1. titanium aluminum carbide Ti2AlC (No. 160), (11-20) surface, 9.1-Å-thick slab: DFT-LDA work function 3.15 eV
2. strontium copper nickel phosphide SrCuNiP2 (No. 119), (100) surface, 10.0-Å-thick slab: DFT-LDA work function 3.70 eV
3. titanium gallium carbide Ti3GaC (No. 127), (100) surface, 5.8-Å-thick slab: DFT (PBEsol) work function 2.65 eV
4. Ag2GaAl4 (R-3m), (11-20) surface, 6.0 Å film: MS-PBEl work function 4.24 eV
5. Y3N2 (R-3m), (11-20) surface, 3.5 Å film: r2SCAN+SOC work function 2.97 eV
6. intermetallic Fe5Ga (No. 12), (110) surface, 10.4-Å-thick slab: r2SCAN meta-GGA work function 3.82 eV
7. potassium platinum antimonide K2PtSb2 (No. 63), (100) surface, 10.3-Å-thick slab: DFT-LDA work function 2.90 eV
8. intermetallic Ti3Mo2Co (No. 123), (110) surface, 8.7-Å-thick slab: DFT (PBEsol) work function 4.42 eV
9. Ti3TaNb (C2/m), (110) surface, 6.4 Å film: r2SCAN meta-GGA work function 3.57 eV
10. CaPtPdIn (F-43m), (110) surface, 7.1 Å film: r2SCAN meta-GGA work function 3.41 eV
11. intermetallic Zr2Ga (No. 194), (10-10) surface, 8.3-Å-thick slab: DFT-LDA work function 3.99 eV
12. intermetallic YMnAu4, (110)-oriented film, ~8 Å thick, outermost Au replaced by Pd: r2SCAN meta-GGA work function 3.85 eV